Calculated properties

Q: What does r2SCAN+rVV10 give for the band of the umbrella of CH3 bonded to C (one mode per cell) at the reacting site after the step O-H* + O-Si(nPr)Cl2* → (O)2Si(nPr)Cl* + HCl (earlier: Si(nPr)Cl3 binds at O-H and loses Cl as HCl) on amorphous SiO2 with 4.1 OH per nm² (1.5 nm² cell) (remark: such values missed their lab check in r2SCAN+rVV10; one small patch, and a learned potential made the glass; the product may have lower forms)?
A: The harmonic vibrational wavenumber ν̃ is 1395 1/cm.

Q: What does HSE06 on r2SCAN geometries give for an O atom (bonded to 2 In, 1 Ga and 1 Zn; 3.94 Å from the defect) at an O vacancy (charge 0; the missing O was bonded to 3 In; nearest metals In at 1.9 Å, In at 1.9 Å, In at 2.3 Å, Zn at 3.5 Å and Zn at 3.5 Å) in amorphous In-Ga-Zn-O (In:Ga:Zn = 3:1:2) (remark: such values missed their lab check; a learned potential made the glass; the sign means little, as η is near 1)?
A: The NQCC C_Q for ¹⁷O is 4.26 MHz.

Q: What does LAK + Landauer transport give for the fluorine-containing Σ = 3 (112)[1-10] symmetrical tilt boundary in face-centred cubic Al (substitutional at Al site, 2.56 solute atoms/nm²) (remark: the same calculation in r2SCAN missed its lab check on pure metals' clean boundaries; may not be converged)?
A: The Δγ_GB (specific resistance change from the clean GB) is 0.168 fΩ m², the RA product is 0.518 fΩ m², the mean electron reflectivity is 41.8 % and the Landauer G/A is 0.8071 ×10¹⁵ S/m².

Task: estimate the HSE06 ΔSCF on r2SCAN+rVV10 geometries result for a Ga atom (bonded to 3 C, and to As of the surface) of intact adsorbed GaMe3 on bare (110) face of GaAs (adsorbed at an areal density of 0.74/nm²) (remark: its lab check passed, but had no case like this; at best metastable, as a reacted form is lower).
Answer: Ga 2p3/2 BE shift from the substrate signal -0.85 eV

Task: estimate the r2SCAN+rVV10 result for a Hf atom (bonded to 4 Cl, and to 3 O of the surface) of intact adsorbed HfCl4 on bare anatase-phase TiO2 (101) substrate (adsorbed at an areal density of 0.86/nm²).
Answer: shortest Hf–Cl bond 2.34 Å, longest Hf-Cl bond distance 2.56 Å, d_min(Hf_ads–O_surf) 2.07 Å, maximum Hf–O bond distance to the substrate 2.81 Å and z coordinate relative to the highest non-hydrogen atom of the slab without adsorbate 1.3 Å

Q: What does r2SCAN give for a Ta-on-Si substitution in zinc-blende GeSi (#216) (remark: the spin is unsure)?
A: The unpaired electron number in the q = -1 state is 2, the m_loc(Ta), q = 0, PAW-sphere projection is 0.62 Bohr magnetons and the m_loc(Ta), q = -1, PAW-sphere projection is 1.08 Bohr magnetons.

Q: What does binary-encounter-Bethe (BEB) theory on G0W0 levels//ωB97X-D3(BJ) give for gaseous SiCl2(OH) (name: dichloro(hydroxo)silicon) (remark: not checked against measurements)?
A: The energy of the electron-impact ionisation cross-section maximum is 72 eV.

Q: What does HSE06 on r2SCAN geometries give for a Ga atom (neighbours O at 1.81, 1.83, 1.84 and 1.89 Å; nearest metal In at 2.97 Å; 2.3 Å from the defect) at an O vacancy (charge +2; the missing O was bonded to 1 In and 2 Ga; nearest metals Ga at 2.2 Å, Ga at 2.3 Å, In at 2.5 Å, Ga at 2.8 Å and Ga at 3.6 Å) in amorphous In-Ga-O with In:Ga = 1:1 (remark: such values missed their lab check; a learned potential made the glass)?
A: The ⁷¹Ga quadrupolar coupling constant C_Q is -21.8 MHz and the EFG asymmetry parameter η is 0.81.